## Yb7Au3 in P63mc, Zr substituting for Yb (site 1 of 3), 1 in 28
r²SCAN results
remark: doubtful
N(E) within ~0.4 eV of EF: 5.912 states/eV per atom

## RuIr₃ in I4/mmm
PBEsol results
N(E) within ~0.4 eV of EF: 0.879 states/eV per atom

## CaIr₂Si in I4₁/amd
PBEsol results
N(E) within ~0.4 eV of EF: 0.479 states/eV per atom

## GeSi4C2 in Cm
AM05 results
N(E) within ~0.4 eV of EF: 0.188 states/eV per atom